r²SCAN gives Mo3Rb2O10 (No. 15) an electrons per atom (filled shells, Rb 4p) of 6.0, a band centre from the valence band top (filled shells, Rb 4p) of -7.89 eV, an electrons per atom (filled shells, Mo 4d) of 3.4, a band centre from the valence band top (filled shells, Mo 4d) of -3.53 eV, an electrons per atom (filled shells, O 2p) of 4.7 and a band centre from the valence band top (filled shells, O 2p) of -1.86 eV.

HSE predicts that Ga2Hg3I2 (No. 10) has a calculated band gap with spin-orbit coupling of 0.00 eV.